Simulation summary

[PW91] C2SiN4 (Pm, no. 6) (remark: doubtful: it includes the strain energy of another functional's geometry): formation energy = 0.31 eV per atom
[PBE+D3(BJ)] BiVTe4 (bismuth vanadium telluride) (P-6m2, no. 187): volume = 27.1 Å³ per atom
[DFT-PBEsol] ordered CdS0.5Se0.5 (P4/mmm, no. 123): volume = 21.3 Å³ per atom
[rev-vdW-DF2] rhenium ditelluride (P6_3/mmc, no. 194): volume = 26.1 Å³ per atom